Formula; System; Functional; Remark; Transition-state energy (relative to the separated reactants) [eV]; Activation barrier (from the adsorbed state) [eV]; Shift of the transition-state energy by the inhibitor (inhibited less uninhibited surface, each at its best site) [eV]
amorphous HfO2 with 6.7 OH/nm²; "reaction O-H* + HfCl4 → O-HfCl3* + HCl at a full inhibitor layer of benzoic acid (bound by PhCOOH + OH* → C7H5O2* + H2O; 5.0 per nm²), less one molecule per cell,, 1.19 nm² periodic slab model"; HSE06-D3(BJ)//r²SCAN+rVV10; "not checked against measurements; a higher saddle may lie on the way; a surface atom is drawn up, over an unknown barrier; an unconfirmed saddle; one patch of a glass that a learned potential made; the inhibitors move aside, over an unknown barrier"; 0.20; 0.86; 1.96